Simulation summary

| compound | symmetry | system | method | remark | result |
|---|---|---|---|---|---|
| PdZrSc<sub>2</sub> (110) | No. 123 | 11.6 Å slab | HISS | - | theoretical band gap 0.00 eV |
| Zn<sub>4</sub>PdY | No. 216 | Zr<sub>Y</sub>, substituted fraction x = 1/4 | r2SCAN | - | substitution energy 0.70 eV |
| Y3RhAlIn2Ge2 | Ama2 | - | PET-OMAD-S (machine-learned potential) | - | formation energy -0.82 eV per atom |
| K2TeCl4I2 | I4/mmm | - | PBEsol | - | volume 33.2 Å³ per atom |
| MnCoO4 | C2/m | sheet, 2 layers | r2SCAN+D3(BJ) | - | ionization energy 8.16 eV |
| ordered Sn<sub>2.5</sub>Si<sub>0.5</sub>N<sub>4</sub> | No. 166 | - | HSE06 | - | theoretical band gap 1.74 eV |
| PdPtSrO<sub>6</sub> | No. 149 | - | PBEsol | without LO-TO splitting | highest zone-center phonon 643 cm⁻¹ |
| Li2NiO3 | C2/m | (010) surface, 8.4 Å film | PBEsol | - | magnetic moment 0.17 μB per atom |
| Pb<sub>8</sub>Te (001) | No. 139 | 5.0 Å slab | HSEsol | doubtful | density of states within about 0.2 eV of the Fermi level 0.164 states/eV per atom |
| VSc<sub>2</sub>C<sub>2</sub> (010) | No. 15 | 19.3 Å slab | HSE06 | doubtful: it includes the strain energy of another functional's geometry | surface energy 2.26 J/m² |
| WCuO<sub>3</sub>F<sub>2</sub> | No. 11 | Fe<sub>Cu</sub>, substituted fraction x = 1/4 | HSE06 | doubtful | theoretical widest gap near the Fermi level 0.736 eV |
| BaCa2ScTi2O9 | P-3m1 | - | HSE06 | - | theoretical band gap 0.00 eV |
| BiF<sub>3</sub> (0001) | No. 165 | 10.7 Å slab | LDA | - | electron affinity 4.21 eV |
| Ga<sub>2</sub>Ti<sub>2</sub>Y (100) | No. 139 | 6.0 Å slab | r2SCAN | - | theoretical band gap 0.00 eV |
| ordered Mg<sub>0.25</sub>Zn<sub>0.75</sub>O | No. 12 | - | HSE06 | - | volume 12.5 Å³ per atom |
| Bi<sub>2</sub>ZnO<sub>4</sub> | No. 12 | Ge<sub>Bi</sub>, substituted fraction x = 1/8 | HSE06 | doubtful: it includes the strain energy of another functional's geometry | substitution energy 0.23 eV |